Simulation summary

[DFT (r2SCAN)] crystalline Au3W on amorphous Al2O3 (remark: a learned potential made the glass): Φ_m of the separated electrode = 4.939 eV, unrelaxed work of separation = 1.289 J/m2
[DFT (r2SCAN)] largely disordered Ba gate on a-ZrO2 (remark: a learned potential made the glass): Φ_m of the separated electrode = 2.439 eV, unrelaxed work of separation = 3.649 J/m2
[DFT (r2SCAN)] crystalline ScTiN2 on amorphous ZrO2 with 2 O/nm² between them (remark: a learned potential made the glass): Φ_m of the separated electrode = 4.441 eV, unrelaxed work of separation = 3.878 J/m2
[DFT (r2SCAN)] crystalline Ti3Ru on amorphous ZrO2 (remark: a learned potential made the glass): Φ_m of the separated electrode = 3.911 eV, unrelaxed work of separation = 4.777 J/m2